Simulation summary

- monoclinic HfO$_{2}$ (No. 14), Ir$_{\mathrm{i}}$ center, net spin 2 μB at charge +5 and 1 μB at charge +4: HSE (remark: an unsure charge correction; such values missed their lab check) PL band width W(0 K) for electron capture by the +5 state 0.49 eV